First-principles data

At the rVV10 level, trigonal LaTiNi2Ge2 (space group P-3m1) (+3% biaxial strain in the (0001) plane, other dimensions held) shows an electronic density of states near the Fermi level (within about 0.2 eV) of 0.740 states/eV per atom.
At the LDA level, cubic IrRu7 (space group Fm-3m) shows an electronic density of states near the Fermi level (within about 0.2 eV) of 1.006 states/eV per atom.